First-principles data

Calculations on SiH3Cl adsorbed on Si-terminated IrSi(011) (axes b < a < c) precovered with 7.6 Si per nm² (1.57 nm² cell) with r2SCAN+rVV10//rev-vdW-DF2 (remark: the same calculation in rev-vdW-DF2 missed its lab check on clean surfaces) yield a ΔE_ads (negative for stable adsorption) of -0.41 eV.
With rev-vdW-DF2, we obtain for SiH3CH3 adsorbed on Si-terminated tetragonal MoSi2(112) precovered with 3.6 (Cp) per nm² (1.65 nm² cell) (remark: the search may have missed a lower arrangement of the layer) a Bader charge on the adsorbate (net) of -0.01 e, a change in surface work function after adsorption of -0.03 eV and a highest adsorbate normal-mode frequency (harmonic approximation) of 3026 1/cm.
Calculations on a wurtzite-type AlN(0001) capacitor with Ti-terminated TiN(111) electrodes at zero bias (8 cation planes thick, rock-salt TiN strained to fit the film, abrupt single-domain model, with 1 N added for each outermost cation at its top interface, polarized toward the top interface, planes counted from the interface that the polarization points away from) with r2SCAN+rVV10 (remark: not checked against measurements) yield an out-of-plane polar off-centering of cations relative to anions in cation plane 7 of 0.60 Å and an out-of-plane polar off-centering of cations relative to anions in cation plane 8 of 0.60 Å.
With r2SCAN on HSE06 geometries, we obtain for Hf on Si's site next to interstitial O in alpha-quartz SiO2 in P3221 (charge +2, spin 1, about C1 symmetry, nucleus: Hf with 6 O at 1.89 to 2.62 Å, part of the defect, 3.44 Å from the atom with the most spin) (remark: the isotropic part lacks core polarization) a Hf-177 isotropic HFCC of -1.17 MHz and a ¹⁷⁷Hf anisotropic hyperfine parameter b (A∥ = a + 2b) of 0.02 MHz.
With r2SCAN + one-dimensional multiphonon theory with HSE06 coupling, we obtain for a Sb-on-Si substitution (SbSi) in sinoite (disilicon dinitride oxide) (M_tot = 1 μ_B at q = 0, M_tot = 0 μ_B at q = -1) (remark: other routes probably dominate; such values missed their lab check badly, and real capture can be far faster) a direct non-radiative multiphonon capture cross-section for holes at 300 K, defect initially in charge state -1 of 5.8e-17 cm².
Calculations on Zr(CH3O)(MeCp)2(CH3) adsorbed on Si-terminated ZrSi2(021) (axes c < a < b) with detailed balance with unit sticking on optB88-vdW//rev-vdW-DF2 (remark: the same calculation in rev-vdW-DF2 missed its lab check on binding energies) yield a log10 k_des (s⁻¹) at 200 °C of 4.3, a log10 k_des (s⁻¹) at 300 °C of 6.9 and a log10 k_des (s⁻¹) at 400 °C of 8.7.
With HSE06 on r2SCAN geometries, we obtain for an O atom (of a hydroxyl; neighbours In at 2.22 Å (which has 6 O), In at 2.25 Å (6 O), In at 2.27 Å (6 O); H at 0.985 Å; 0.98 Å from the defect) at interstitial H (charge +1; as a hydroxyl; nearest metals In at 2.4 Å, In at 2.7 Å, In at 2.8 Å, In at 2.9 Å and In at 3.7 Å) in amorphous In2O3 (a-In2O3) (remark: such values missed their lab check; a learned potential made the glass) a C_Q(¹⁷O) of -4.44 MHz and a η (EFG) of 0.28.
With r2SCAN, we obtain for the Si_Cu–Ti_Cu defect pair in cubic Cu (copper) in Fm-3m (108-atom host supercell) a Si–Ti distance in the lowest-energy configuration found of 2.63 Å.
With r2SCAN+rVV10, we obtain for the band of the bend of SiH bonded to C and two Si (mixed with the C-Si stretch of SiH bonded to C and two Cl; skeletal bend at C bonded to four Si; the higher in wavenumber of 2 such; one mode per cell) at the reacting site after the step SiH2Cl2(g) → SiHCl2* + H* (at the two atoms of one dimer (bare Si and bare C)) on clean Si(001)-2×1 (2.4 nm² cell) (remark: the product may have lower forms) a harmonic vibrational wavenumber ν̃ of 741 1/cm.
Calculations on an O atom (bonded to 2 Si at 1.63 to 1.64 Å with an angle of 157°; 2.2 Å from the defect's centre; 3.5 Å into the amorphous SiO2 from the interface) at an O vacancy (charge 0; 2.6 Å into the amorphous SiO2 from the interface) in a stack of SiO2 on (1-100) 4H-SiC with HSE06 ΔSCF (remark: atoms' shifts narrowly missed their lab check; one small model of the interface) yield an EB(O 1s, with defect) − EB(O 1s, same atom without defect) of -0.21 eV.
Calculations on the removal of one surface atom as SiO(g) on initially bare CoSi2(111), ending in a Si-Co-Si trilayer, after adsorbing 24.6 O per nm² (1.10 nm² cell) with RPBE//r2SCAN+rVV10 (remark: not checked against measurements; a rebuilt layer, which a real surface needn't reach; an upper bound; the slab may be too thin) yield a minimum removal energy over the sites sampled, any ligands coming from the surface of 3.67 eV.
With HISS, we obtain for C_O with added H near the a-Al2O3/a-InGaZn4O7 interface (d_int = 6.6 Å (in a-InGaZn4O7, from interface #1)) (remark: one site in one model; shallow levels aren't counted; the passivant doesn't stay bonded at the defect; includes a wider rearrangement of the stack; its depth differs with its charge) a q(EF = E_VBM), a-InGaZn4O7 of 7 e and a stable charge state at the CBM of amorphous InGaZn4O7 of -1 e.